DFT results

formula	symmetry	system	theory	remark	highest Γ-point phonon frequency [cm-1]
NbRh	P4/mmm	-	HSE06	without LO-TO splitting	224
Cu<sub>10</sub>InSn	C2/m	-0.8% biaxial strain in the (010) plane	r2SCAN	without LO-TO splitting	241
YNiC<sub>2</sub>	Amm2	-	PET-OMAD-S (machine-learned potential)	without LO-TO splitting	1338
BiPS<sub>2</sub>I<sub>2</sub>	Pm	on the lattice of BiPSe2I2	rVV10	without LO-TO splitting	402
CuNiGe<sub>3</sub>O<sub>8</sub>	Cm	-0.75% biaxial strain in the (100) plane	r2SCAN	without LO-TO splitting	754
KAgZn<sub>3</sub>O<sub>4</sub>	Cm	-	MACE-MPA-0 (machine-learned potential)	without LO-TO splitting	522
F	Cmce	at 3 GPa	LDA	without LO-TO splitting	948
VMnIrNi	Pmmm	-1% uniaxial strain along [100]	MACE-MPA-0 (machine-learned potential)	without LO-TO splitting	256
A15 W	-	+1% uniaxial strain along [110]	MACE-MPA-0 (machine-learned potential)	without LO-TO splitting	185
TaSi<sub>5</sub>Mo<sub>2</sub>Ru<sub>4</sub>	I4/mmm	-	PET-OMAD-S (machine-learned potential)	without LO-TO splitting	397
ordered Hf<sub>0.25</sub>Zr<sub>0.25</sub>Ti<sub>0.5</sub>NiGe	Pm	+3.38% shear strain between [010] and [001]	HSE06	without LO-TO splitting	298
InAl<sub>5</sub>AsSb<sub>5</sub>	P3m1	at 3 GPa	PET-OMat-S+D3(BJ) (machine-learned potential)	without LO-TO splitting	380
C<sub>3</sub>BrN	P2<sub>1</sub>/m	-	PET-OMAD-S+D3(BJ) (machine-learned potential)	without LO-TO splitting	2283
CsClF	I4/mmm	-	PET-MAD-S 1.6 (machine-learned potential)	without LO-TO splitting	426
ordered Mg<sub>0.4</sub>Cd<sub>0.6</sub>Se	R-3m	+3.6% shear strain between [1-100] and [11-20]	PET-OMAD-S (machine-learned potential)	without LO-TO splitting	279
TaPt<sub>2</sub>Cu	I4/mmm	-	PBEsol	without LO-TO splitting	185
Ca2TaN3	C2/c	-	HSE06	without LO-TO splitting	790
Na<sub>2</sub>InYI<sub>6</sub>	R3	on the lattice of Na2InBiI6	PET-OMAD-S (machine-learned potential)	without LO-TO splitting	157
Mg<sub>2</sub>ZnN<sub>2</sub>	I4/mmm	-	PBEsol	without LO-TO splitting	721
In<sub>4</sub>BAs<sub>5</sub>	Imm2	-	PBEsol	without LO-TO splitting	590
ordered Mg<sub>0.25</sub>Cd<sub>0.25</sub>Zn<sub>0.5</sub>S	I-42m	+1.5% uniaxial strain along [110], other dimensions held	PBEsol	without LO-TO splitting	359
hcp Ru	P63/mmc	-1% uniaxial strain along [1-100]	GFN1-xTB (tight binding)	without LO-TO splitting	195
ordered Ba<sub>0.25</sub>Sr<sub>0.5</sub>Ca<sub>0.25</sub>Te	P2/m	+0.5% biaxial strain in the (100) plane	PBEsol	without LO-TO splitting	166
YAlSn	P-6m2	-	vdW-DF3-opt1	without LO-TO splitting	328